Computed values

[r2SCAN] SrIrAl11 intermetallic (space group No. 12), 193Ir Mössbauer spectrum: Ir isomer shift δ (vs. Ir metal) = 0.25 mm/s
[r2SCAN] ScIr4CuGa2 intermetallic (space group No. 123): partial DOS of Sc 3d states at E_F per eV and Sc atom = 0.097, partial DOS of Ir 5d states at E_F per eV and Ir atom = 0.40, partial DOS of Cu 3d states at E_F per eV and Cu atom = 0.35, partial DOS of Ga 4s states at E_F per eV and Ga atom = 0.008, partial DOS of Ga 4p states at E_F per eV and Ga atom = 0.076
[r2SCAN] CoCuSb (space group P4/nmm): worst-axis ρ_0λ = 24.8 ×10⁻¹⁶ Ω m², current spin polarization = 80 %
[r²SCAN+SOC] Zn4Ta2O9 (space group P-1): valence-band spin-splitting energy = 0.00 meV, valence-band spin-splitting coefficient α = 0.00 eV Å, spin splitting of the conduction band = 0.00 meV, spin-splitting parameter α of the conduction band = 0.00 eV Å
[r2SCAN] NbPd2Al3 (space group P4/mmm): spectral extent of optical hyperbolicity = 0.00 eV, average interband contribution to Im(ε) in the 800–2500 nm range = 33
[r2SCAN] Hf4FeAl intermetallic (space group No. 124): Fermi-level density of states g(E_F) in the presence of SOC = 0.73 per eV per atom, E_coh (SOC) = 5.54 eV/atom
[r2SCAN] GdAgSeS (space group No. 4): average volume per atom = 23.8 Å³/atom
[r²SCAN shifted to the HSE06 gap] thallium iridium fluoride (Tl3IrF6) (space group No. 71): n_∞ = 1.82, electronic dielectric constant = 3.33, n at 589 nm = 1.87, birefringence Δn at long wavelengths = 0.041, birefringence (λ = 589 nm) = 0.048, V_d = 26
[r2SCAN] Mg5MnPt6 intermetallic (space group No. 71): elastic constant C44 = 89.0 GPa, elastic constant C55 = 87.3 GPa, elastic constant C66 = 88.7 GPa
[r2SCAN] Sr3Cu4 (space group Cmcm): absorption cross section per unit volume of a small sphere in water from 400 to 700 nm = 34 μm²/μm³, absorption cross section per unit volume of a small sphere in water from 700 to 1350 nm = 5.0 μm²/μm³
[r²SCAN+rVV10] AlPSe (space group No. 11): Al 3p electron count per atom (filled states) = 1.7, P 3p electron count per atom (filled states) = 3.5, centre of gravity of the occupied P 3p states with respect to the top of the valence band = -3.06 eV, Se 4p electron count per atom (filled states) = 4.5, centre of gravity of the occupied Se 4p states with respect to the top of the valence band = -3.46 eV
[r²SCAN+rVV10] Ba2GaGeN (space group No. 11): linear pressure coefficient of E_g = -1.5 meV/GPa, calculated band gap volume deformation potential = 0.07 eV, calculated dE_g^dir/d ln V = 0.85 eV, bulk modulus (K) = 45.2 GPa